{"formula": "Fe4Co", "sg": "I4/mmm", "xc": "r2SCAN", "Fe–Co nearest-neighbor distance [angstrom]": 2.45, "distance between nearest iron atoms [angstrom]": 2.46}